Simulation summary

crystal & space group & case & measured & method & remark & result \\
\hline
InGaO3 & R32 & - & InGaO3 (β-Ga2O3 type, C2/m): band gap = 3.3 eV (approximate) & DFT-HSE06 & - & calculated minimum vertical band gap 3.512 eV \\
Ta2Mo2Se5Te3 & P3m1 & - & - & r2SCAN+rVV10 & - & theoretical density 7.899 g/cm^3; mean NN distance 2.615 Å; lattice parameter a 3.465 Å; unit cell dimension c 26.92 Å; average nearest-neighbor distance at the 6-coordinate Ta site 2.678 Å \\
Ti-Ru-Ni-Al compound Ti$_2$RuNiAl$_2$ & P-6m2, #187 & - & - & DFT (LDA) & - & volume per atom 13.7 Å³ per atom \\
CaMg$_5$Se$_6$ (calcium magnesium selenide) & C2/m, #12 & - & - & DFT-PBEsol & - & polycrystalline shear wave velocity 3.114 km s⁻¹; Θ$_D$ (elastic) 371.9 K \\
Ge$_2$RuNbO$_6$ & R3, #146 & - & - & vdW-DF2 & - & magnetic moment per atom 0.10 μB per atom \\
Sc-Ti-Zn compound Sc$_2$TiZn$_6$ & P6/mmm, #191 & - & - & MACE-MPA-0 (machine-learned potential) & without LO-TO splitting & top zone-centre optical mode 227 cm^-1 \\
KLu$_2$FeSe$_6$ (potassium lutetium iron selenide) & R-3, #148 & - & - & DFT-r2SCAN & - & magnetic moment per atom 0.33 μB per atom \\
Cs$_4$AuCuAs$_2$ (cesium gold copper arsenide) & C2/m, #12 & +0.75% strain applied along the [100] axis & - & DFT-r2SCAN & - & lattice parameter a 7.853 Å; b lattice parameter 11.19 Å; unit cell dimension c 6.536 Å; theoretical density 5.449 g/cm^3; mean NN distance 3.015 Å; d$_{min}$(As–first shell) 2.327 Å \\
MgAuZn & Pm & - & - & DFT-r2SCAN & - & DOS near E$_F$ (about ±0.2 eV) 0.299 states/eV per atom \\
ErSc3In2N6 & P3m1 & - & - & DFT-PBEsol & - & magnetic moment per atom 0.25 μB per atom \\
KAgO$_2$ (potassium silver oxide) & Pmmm, #47 & - & - & DFT-r2SCAN & - & volume per atom 15.7 Å³ per atom \\
Hg$_7$STe$_6$ & R-3m, #166 & - & - & DFT-r2SCAN & - & lowest optical phonon frequency at Γ (imaginary shown as negative) -97.83 cm^-1 \\
HfCl2Br2 & P2/c & - & - & r2SCAN+rVV10 & - & volume per atom 29.7 Å³ per atom \\
ZnHgSeTe & Cm, #8 & - & - & DFT-PBEsol & - & G$_{Hill}$ 17.24 GPa; polycrystalline Young's modulus (Hill) 46.31 GPa; highest Γ-point phonon frequency of the simulation cell 212.2 cm^-1; Poisson's ratio ν$_H$ in the Hill approximation 0.343; v$_L$ (polycrystal) 3.224 km s⁻¹; polycrystalline shear wave velocity 1.576 km s⁻¹ \\
Na$_2$H$_2$Cl$_3$F & Pm, #6 & - & - & DFT-PBEsol & - & highest Γ-point phonon frequency of the simulation cell 2416 cm^-1 \\
K$_2$CsOBr & P4/mmm, #123 & - & - & MACE-MPA-0 (machine-learned potential) & - & bulk modulus B$_0$ 20 GPa \\